Calculated properties

Task: estimate the PBEsol result for the (1 1 0) surface plane of Co-Pt-Ni compound Co4PtNi4 in I4/mmm (t_film = 21.2 Å).
Answer: work function 4.98 eV

Q: What does r²SCAN give for the (10-10) surface plane of Yb-Pd-Pb compound YbPdPb in P-62m (t_film = 20.3 Å)?
A: The work function is 3.39 eV.

Task: estimate the BEEF-vdW result for the (1 0 0) surface plane of Ta-Nb-Al compound TaNb2Al9 in C2/m (t_film = 8.5 Å).
Answer: work function 4.35 eV

Q: What does HSE06 give for a (10-10)-oriented slab of Y-Pt-In-Al compound Y2Pt4InAl (around 8 angstroms thick, outermost platinum swapped out for nickel)?
A: The work function is 3.49 eV.

Task: estimate the PBEsol result for the (0 1 0) surface plane of manganese boride (MnB4) in Pnnm (t_film = 16.0 Å).
Answer: work function 5.90 eV

Q: What does PBEsol give for the (1 1 0) surface plane of lithium cadmium germanide (Li2CdGe) in Fm-3m (t_film = 6.7 Å)?
A: The work function is 3.97 eV.

Task: estimate the HSE06 result for the (1 1 0) surface plane of Rh-Pt-Al compound Rh3PtAl4 in P4/mmm (t_film = 4.1 Å).
Answer: work function 4.78 eV

Q: What does r2SCAN+D3(BJ) give for a nanosheet of Mo2ReS4Se2 in Cm (1L nanosheet)?
A: The work function is 4.11 eV.

Q: What does LDA give for the (1 1 0) surface plane of Y-Au-Ag-In compound YAuAgIn in F-43m (t_film = 4.9 Å)?
A: The work function is 3.92 eV.

Q: What does LDA give for the (0 1 0) surface plane of Pb6Se5Te in C2/m (t_film = 6.5 Å)?
A: The work function is 4.50 eV.

Q: What does r²SCAN give for the (1 0 0) surface plane of W-Rh-Pt compound WRh4Pt4 in I4/mmm (t_film = 8.2 Å)?
A: The work function is 5.16 eV.

Q: What does TM give for the (11-20) surface plane of Sr-Ca-Pt-Al compound SrCaPtAl in R3m (t_film = 12.9 Å)?
A: The work function is 3.11 eV.

Task: estimate the HSE06 result for a (110)-oriented slab of Zr-Ta-Ru compound ZrTaRu (around 11 angstroms thick, outermost ruthenium swapped out for cobalt) (remark: doubtful).
Answer: work function 3.91 eV

Task: estimate the PBEsol result for the (0 1 0) surface plane of ordered Zr0.5Ti0.5N in C2/m (t_film = 4.7 Å).
Answer: work function 3.13 eV

Task: estimate the MS-B86bl result for the (1 0 0) surface plane of scandium cobalt carbide (ScCoC2) in P4/nmm (t_film = 15.0 Å).
Answer: work function 3.70 eV

Task: estimate the r2SCAN+rVV10 result for the (11-20) surface of IrCo2NiGa4 in R-3m (10.3 Å film).
Answer: work function 4.91 eV